When a (0001)-oriented surface of Ba3NiSi [No. 187] is calculated with r2SCAN+rVV10, the surface energy is 0.4 J/m2.
When 2.7 micron thick silicon with a doping level of 2E14/cm³ and containing Te-Sn centers is calculated with VASP (PBE, full mesh), the first level above the valence edge is 0.551 eV, the last level's depth under the conduction edge is 0.334 eV and the log10 of the dark current is -17.2 A/cm².
We ran DFT-r2SCAN on YRuSi [No. 62] and found that its magnetic moment is 0.0 μB/atom.
We ran DFT-HSE06 on NaGe2AsCl14 [No. 163] and found that its calculated least direct gap is 2.90 eV.
We ran drift-diffusion with HSE06 capture coefficients and radiative matrix elements on a 10 nm film of Al3Ga25In8N36 doped with calcium and found that its log10 of the internal quantum efficiency at 10 A/cm² is 1.93 %.
We ran DFT-HSE06 on Zn3BeTe4 [I-42m] and found that its volume is 27 Å³/atom.
We ran our DFT code (PBE-D3) on HF/HCOOH at 250 °C and 3000 Pa (remark: the pressure is the additive's, beside 1,000 Pa of HF) and found that its helper's saddle energy on nitride is -0.55 eV, its helper's share of the nitride's rate is 0.89, its helper's saddle energy on oxide is 0.03 eV, its log10 of the nitride's etch rate in nm/min is 0.39 and its log10 of the selectivity for nitride is 3.85.
When the H interstitial in La3Ni4 [No. 166] is calculated with DFT-r2SCAN, the binding energy of one added H atom is 0.81 eV, the volume that one added H atom takes up is -3.1 Å³ and the change of the cell's net moment with one H atom added is 1.75 μB.
We ran DFT-r2SCAN on Ba2CaH6 [P-3] and found that its volume is 17 Å³/atom.
We ran r2SCAN+rVV10 on the (11-1) surface of HgU2O7 [C2/m] and found that its surface energy is 0.7 J/m2.
We ran DFT-PBE on the (0001) surface of KW2P3 [P63/mmc] and found that its work function is 1.9 eV.
We ran DFT-r2SCAN on a (1 0 3)-oriented surface of TbFe2Si2 [No. 139] and found that its work function is 3.9 eV.
We ran r2SCAN+rVV10 on Ga3Al2Ge3Te4 [No. 31] and found that its formation energy is -0.3 eV/atom.
We ran VASP (PBEsol) on the Bi-doped Ni Σ5(310) grain boundary and found that its boundary energy is 0.071 J/m², its segregation energy is -1.61 eV per solute, its embrittling potency is 1.80 eV per solute and its segregation energy of the least bound solute is -1.61 eV.
When Mn3Ni4Sb3 [No. 156] is calculated with DFT-r2SCAN, the volume is 16 Å³/atom.
We ran our DFT code (LDA) on cation-initiated Ga4As3Sb on germanium strained by +1% (remark: positive if it keeps its carrier in the second material) and found that its valence band offset is 0.444 eV and its conduction band offset is -0.170 eV.
We ran DFT-r2SCAN on the (111) surface of Y2RuPd [Fm-3m] and found that its surface energy is 1.4 J/m2.
We ran DFT-r2SCAN on SrNb2O3(PO4)2 [No. 155] and found that its volume is 13 Å³/atom.
We ran DFT-r2SCAN on YBi2HO4 [No. 123] and found that its volume is 16 Å³/atom.
When 1-micron-thick AlAs with 1E15/cm³ doping is calculated with VASP (PBE), the breakdown voltage is 42.0 V, the electrons' ionisation threshold is 2.98 eV and the electrons' drift velocity at breakdown is 0.713 10⁷ cm/s.
When the MoC metal gate on 2.8 nm of HfO2 over 0.7 nm of SiO2 with 1 aluminum atom(s) in the capping plane and with 3 oxygen-plane and 4 contact-plane sites vacant is calculated with PBEsol interface line-up with HSE06 oxide band edges, the effective work function is 4.97 eV.
We ran rev-vdW-DF2 on Sn2Bi4TeSe [No. 160] and found that its magnetic moment is 0.0 μB/atom.
We ran DFT-HSE06 on Sb2TeS2 [Pnma] and found that its calculated band gap is 1.0 eV.
When a (1 1 2)-oriented surface of La2Bi [No. 139] is calculated with DFT-PBE, the surface energy is 0.7 J/m2.
When TlAl4As3S2 [P-4m2] is calculated with r2SCAN+rVV10, the volume is 23 Å³/atom.
We ran r2SCAN+rVV10 on a (0 0 1)-oriented surface of Rb2Yb5Si12 [No. 115] and found that its work function is 2.2 eV.
When TbNi2BeB5 [No. 44] is calculated with DFT-r2SCAN, the formation energy is -0.3 eV/atom.
We ran r2SCAN+rVV10 on a (1 0 0)-oriented surface of cubic ZnIn2S4 [No. 227] and found that its surface energy is 0.7 J/m2.
When a (11-21)-oriented surface of YNiIn [No. 189] is calculated with RPBE, the adsorption energy of whole N2 in RPBE is -0.43 eV.
We ran r2SCAN+rVV10 on a (1 0 0)-oriented surface of CsTlF2 [No. 14] and found that its ionization potential is 5.8 eV.
When BaNiAs [No. 14] is calculated with DFT-r2SCAN, the volume is 24 Å³/atom.
When the RhBe (B2) structure at a richness in beryllium of 0.7 is calculated with PBE surface energies in the Wulff construction, the share of the leading facets is 85.0 %.